Computed values

Crystal & Symmetry & Case & Functional & Remark & Theoretical tensile strength (estimated at the strain of the r2SCAN stress peak) [GPa] \\
\hline
orthorhombic ZrO$_2$ & Pca2$_1$ & polar orthorhombic structure, axes b < c < a, in tension along [001], other stresses relaxed & HSE06 on r2SCAN geometries & the same calculation in r2SCAN missed its lab check; the functionals may not fail in the same way & 22.8 \\